Task: estimate the r²SCAN result for the recoil ejection of HfF4 from the surface of rearranged form of bare monoclinic HfO2(001), then modified (O replaced by 2 F: 11.4 per nm²) (kick along the outward normal to the group HfF4 as a whole with ligands that it shared with its neighbours, which has 2 Hf-O, 1 Hf-F and 4 F-Hf bonds to the surface and whose Hf lies 1.22 Å below the highest atom, 1.06 nm² cell at 0 K) (remark: not checked against measurements).
Answer: single-point removal energy of neutral HfF₄ with no geometry optimization 13.43 eV